DFT results

Formula  Space group  Functional  Result  lab value
Ba3SiSe3SO  Cm  DFT-r2SCAN  mass per unit volume 4.443 g/cm^3; average nearest-neighbor distance 2.379 angstrom; unit-cell parameter a 8.828 angstrom; cell parameter along the b axis 9.646 angstrom; lattice constant c 6.417 angstrom; cell angle beta (conventional cell) 97.31 degrees  -
BaPdAlGa  R3m  DFT-r2SCAN  mass per unit volume 5.559 g/cm^3; average nearest-neighbor distance 2.764 angstrom; unit-cell parameter a 4.410 angstrom; lattice constant c 18.11 angstrom; ⟨d_NN⟩ (Al site, 6-fold coordination) 2.677 angstrom  -
Ga2In2AsP2Sb  P2  DFT-r2SCAN  mass per unit volume 5.077 g/cm^3; average nearest-neighbor distance 2.492 angstrom; unit-cell parameter a 5.877 angstrom; cell parameter along the b axis 5.932 angstrom; lattice constant c 5.890 angstrom; cell angle beta (conventional cell) 90.25 degrees  -
Mo3Se3S2Te  P1  r2SCAN+rVV10  mass per unit volume 6.240 g/cm^3; average nearest-neighbor distance 2.436 angstrom; unit-cell parameter a 5.944 angstrom; cell parameter along the b axis 5.961 angstrom; lattice constant c 7.038 angstrom; ⟨d_NN⟩ (Mo site, 6-fold coordination) 2.565 angstrom  -
ZnMgSi2Sb3P  P1  DFT-HSE06  mass per unit volume 4.279 g/cm^3; average nearest-neighbor distance 2.440 angstrom; unit-cell parameter a 5.994 angstrom; cell parameter along the b axis 6.092 angstrom; lattice constant c 7.113 angstrom; avg. distance from P to its 4 NNs 2.381 angstrom  -
InTe  Immm  DFT-r2SCAN  mass per unit volume 6.691 g/cm^3; average nearest-neighbor distance 2.928 angstrom; unit-cell parameter a 4.402 angstrom; cell parameter along the b axis 4.484 angstrom; lattice constant c 12.19 angstrom; ⟨d_NN⟩ (Te site, 3-fold coordination) 3.075 angstrom  InTe (I4/mcm): density 6.29 g/cm³ (298 K)
Ga2Au2Ir2TiHf  P-4m2  DFT-r2SCAN  mass per unit volume 14.86 g/cm^3; average nearest-neighbor distance 2.718 angstrom; unit-cell parameter a 4.084 angstrom; lattice constant c 7.666 angstrom; ⟨d_NN⟩ (Au site, 13-fold coordination) 2.890 angstrom  -
SnCdMgS3  P3m1  DFT-r2SCAN  mass per unit volume 4.653 g/cm^3; average nearest-neighbor distance 2.714 angstrom; unit-cell parameter a 3.880 angstrom; lattice constant c 9.625 angstrom; ⟨d_NN⟩ (Cd site, 6-fold coordination) 2.738 angstrom  -